Computed values

When La4SrSe5 (I4/mmm) is calculated with HSE06 hybrid DFT, the near-Fermi-level density of states (DOS, window half-width ≈ 0.2 eV) is 0.417 states/eV per atom.

We ran HSE06 hybrid DFT on the (010) surface of HfRhAs (Pnma) (7.8 Å film) and found that its near-Fermi-level density of states (DOS, window half-width ≈ 0.2 eV) is 0.330 states/eV per atom.

We ran DFT (PBEsol) on a (110)-oriented surface of Au5Pt4 (I4/mmm) (18.1 Å thick) and found that its near-Fermi-level density of states (DOS, window half-width ≈ 0.2 eV) is 0.806 states/eV per atom.

We ran r2SCAN-L on the (100) surface of ScNi2Al2 (P4/nmm) (7.6 Å film) and found that its near-Fermi-level density of states (DOS, window half-width ≈ 0.2 eV) is 0.562 states/eV per atom.

We ran DFT (PBEsol) on a (100)-oriented surface of TiHf2N3 (P21/m) (5.4 Å thick) and found that its near-Fermi-level density of states (DOS, window half-width ≈ 0.2 eV) is 0.457 states/eV per atom.

We ran HSE06 hybrid DFT on AlTaSi (P3212) and found that its near-Fermi-level density of states (DOS, window half-width ≈ 0.2 eV) is 0.314 states/eV per atom.

We ran r2SCAN meta-GGA on a (100) thin film of Cu4Mg2Ca (~13 Å thick, indexed on the ordered crystal's axes, outermost Cu replaced by Co) and found that its near-Fermi-level density of states (DOS, window half-width ≈ 0.2 eV) is 0.541 states/eV per atom, its spin polarization P close to the Fermi level is -28.23 % and its max. atomic spin moment ms is 1.937 μB.

When a (11-20)-oriented surface of HfYN2 (R-3m) (4.9 Å thick) is calculated with r2SCAN meta-GGA, the near-Fermi-level density of states (DOS, window half-width ≈ 0.2 eV) is 0.518 states/eV per atom.

We ran DFT (PBEsol) on BiCoZr3 (P21/m) and found that its near-Fermi-level density of states (DOS, window half-width ≈ 0.2 eV) is 0.837 states/eV per atom, its GH is 44.87 GPa, its E_VRH is 118.2 GPa, its Poisson's ratio (Hill) is 0.317, its longitudinal acoustic velocity (polycrystalline average) is 4.380 km s⁻¹ and its speed of sound (shear waves, polycrystal) is 2.267 km s⁻¹.

When the (110) surface of CoPd4Al5 (P4/mmm) (8.5 Å film) is calculated with HSE06 hybrid DFT, the near-Fermi-level density of states (DOS, window half-width ≈ 0.2 eV) is 0.269 states/eV per atom, the spin polarization P close to the Fermi level is -2.26 % and the max. atomic spin moment ms is 1.660 μB.

We ran DFT (PBEsol) on a (11-20)-oriented surface of Cu2Sb3 (R-3c) (14.0 Å thick) (remark: doubtful) and found that its near-Fermi-level density of states (DOS, window half-width ≈ 0.2 eV) is 0.365 states/eV per atom.

When a (11-20) thin film of HfMgAs2 (~8 Å thick, indexed on the ordered crystal's axes) is calculated with DFT-LDA, the near-Fermi-level density of states (DOS, window half-width ≈ 0.2 eV) is 0.206 states/eV per atom.